## ScZr11N16 in Pm
r2SCAN results
volume per atom: 12.4 Å3/atom